DFT results

| crystal | space group | theory | result |
|---|---|---|---|
| ordered Hg0.8Zn0.2Te | R3m | r2SCAN+rVV10 | density 7.49 g/cm³; energy above competing phases 14 meV/atom; cohesive energy 1.94 eV/atom; states at Fermi level 0.00 per eV per atom |
| Ti4C2O(1 0 0) surface | C2/m | r²SCAN | surface energy 2.00 J/m2 |
| Ga4Sb3As | P-43m | r2SCAN+rVV10 | shear modulus 37 GPa; Young's modulus 92 GPa |
| Be7H4Te5 | P3 | G0W0 with spin-orbit coupling | computed band gap 3.22 eV |